DFT results

Q: What does HSE06 give for Co substituting for Pt in Pt2Cu3 in C2/m (1 in 12)?
A: The mean density of states in a window of roughly ±0.4 eV centred on E_F is 0.313 states/eV per atom, the spin polarization P close to the Fermi level is -1.74 %, the total spin moment m_s of the cell is 2.858 μ_B and the maximum spin magnetic moment on a single atom is 2.513 μ_B.

Task: estimate the r²SCAN+SOC result for Bi substituting for Sn in Pd5Sn2 in C2/c (1 in 8).
Answer: mean density of states in a window of roughly ±0.4 eV centred on E_F 0.385 states/eV per atom

Q: What does HSE06 give for Ag substituting for Ti in TiNb2C2 in C2/c (1 in 6)?
A: The mean density of states in a window of roughly ±0.4 eV centred on E_F is 0.347 states/eV per atom.

Task: estimate the r2SCAN result for a hafnium atom occupying a vanadium lattice site in A15 V3Pt in Pm-3n, No. 223 (1/24 substitution).
Answer: mean density of states in a window of roughly ±0.4 eV centred on E_F 1.119 states/eV per atom

Task: estimate the HSE06 result for a neutral interstitial hydrogen atom in rhombohedral Ca2RuZn3 in R-3m, No. 166 (24 atoms/cell).
Answer: mean density of states in a window of roughly ±0.4 eV centred on E_F 0.386 states/eV per atom

Task: estimate the LDA result for an arsenic atom occupying a tellurium lattice site (site 1 of 3) in monoclinic Ba2AlTe4 in P21/m, No. 11 (1/16 substitution) (remark: doubtful).
Answer: mean density of states in a window of roughly ±0.4 eV centred on E_F 0.218 states/eV per atom

Task: estimate the PBEsol result for a neutral La-on-Mg antisite (next to 1 Au, 5 La, 4 Mg and 2 Pd) in Mg4La2PdAu in Amm2 (32-atom cell).
Answer: mean density of states in a window of roughly ±0.4 eV centred on E_F 0.672 states/eV per atom

Task: estimate the r²SCAN+SOC result for monoclinic W2MoN3 in C2, No. 5.
Answer: mean density of states in a window of roughly ±0.4 eV centred on E_F 0.536 states/eV per atom

Task: estimate the MS-B86bl result for a phosphorus atom occupying a carbon lattice site in orthorhombic V3SiC in Cmcm, No. 63 (1/6 substitution).
Answer: mean density of states in a window of roughly ±0.4 eV centred on E_F 0.628 states/eV per atom

Q: What does r2SCAN give for a neutral W-on-Pt antisite (site 4 of 5) in WRhPt14 in P4/mmm (32-atom cell)?
A: The mean density of states in a window of roughly ±0.4 eV centred on E_F is 0.981 states/eV per atom.

Task: estimate the rev-vdW-DF2 result for a neutral platinum-site vacancy (site 2 of 3) in trigonal ZrPt3S2Se6 in P3m1, No. 156 (36 atoms/cell).
Answer: mean density of states in a window of roughly ±0.4 eV centred on E_F 0.366 states/eV per atom

Q: What does PBEsol give for an indium atom occupying an iron lattice site in hexagonal Fe3Sn (1/18 substitution)?
A: The mean density of states in a window of roughly ±0.4 eV centred on E_F is 0.817 states/eV per atom, the spin polarization P close to the Fermi level is -28.32 %, the total spin moment m_s of the cell is 37.93 μ_B and the maximum spin magnetic moment on a single atom is 2.379 μ_B.

Task: estimate the BEEF-vdW result for a neutral manganese-site vacancy in tetragonal MnFe4Co2Ni in I4/mmm, No. 139 (32 atoms/cell).
Answer: mean density of states in a window of roughly ±0.4 eV centred on E_F 0.966 states/eV per atom, spin polarization P close to the Fermi level -47.91 %, total spin moment m_s of the cell 68.93 μ_B and maximum spin magnetic moment on a single atom 2.822 μ_B

Q: What does SCAN+rVV10 give for a neutral C interstitial in Fe6GeSi in P4/mmm (32-atom cell)?
A: The mean density of states in a window of roughly ±0.4 eV centred on E_F is 0.602 states/eV per atom, the spin polarization P close to the Fermi level is -17.94 %, the total spin moment m_s of the cell is 53.59 μ_B and the maximum spin magnetic moment on a single atom is 2.485 μ_B.

Q: What does rVV10 give for rhombohedral Sc2BiS in R-3m, No. 166?
A: The mean density of states in a window of roughly ±0.4 eV centred on E_F is 0.549 states/eV per atom.

Q: What does HSEsol give for a cobalt atom occupying a platinum lattice site in Cu3Au-type CrPt3 (1/24 substitution) (remark: doubtful: the cells may be in different spin or electronic states, so their differences needn't come from the stated change)?
A: The mean density of states in a window of roughly ±0.4 eV centred on E_F is 0.548 states/eV per atom, the spin polarization P close to the Fermi level is 24.67 % and the total spin moment m_s of the cell is 29.21 μ_B.

Q: What does SG4 give for a neutral silicon-site vacancy (site 5 of 5) in monoclinic Si5C in P2/m, No. 10 (48 atoms/cell)?
A: The mean density of states in a window of roughly ±0.4 eV centred on E_F is 0.155 states/eV per atom.

Task: estimate the PBEsol result for a neutral lanthanum-site vacancy (next to 10 La and 2 Mg) in cubic MgLa7 in Fm-3m, No. 225 (32 atoms/cell).
Answer: mean density of states in a window of roughly ±0.4 eV centred on E_F 1.352 states/eV per atom

Task: estimate the HSEsol result for a neutral gold-site vacancy in cubic RhNiAuIn in F-43m, No. 216 (32 atoms/cell).
Answer: mean density of states in a window of roughly ±0.4 eV centred on E_F 0.323 states/eV per atom

Q: What does PBEsol+D3(BJ) give for a lanthanum atom occupying a barium lattice site in tetragonal BaCuGe3 in I4mm, No. 107 (1/5 substitution)?
A: The mean density of states in a window of roughly ±0.4 eV centred on E_F is 0.294 states/eV per atom.

Task: estimate the HSEsol result for Ba substituting for Sr (site 1 of 2) in LiSr3Ru2O9 in P-3 (1 in 9).
Answer: mean density of states in a window of roughly ±0.4 eV centred on E_F 0.407 states/eV per atom

Q: What does LDA give for tetragonal Pd4Ag5 in I4/mmm, No. 139 (remark: doubtful)?
A: The mean density of states in a window of roughly ±0.4 eV centred on E_F is 0.669 states/eV per atom.

Q: What does r2SCAN give for a cadmium atom occupying a lithium lattice site in rhombohedral Li2BaMg2Si2 in R-3m, No. 166 (1/14 substitution)?
A: The mean density of states in a window of roughly ±0.4 eV centred on E_F is 0.137 states/eV per atom.

Q: What does OFR2 give for Ta substituting for Hf (site 1 of 2) in Hf3ZrC4 in P4/mmm (1 in 12)?
A: The mean density of states in a window of roughly ±0.4 eV centred on E_F is 0.149 states/eV per atom.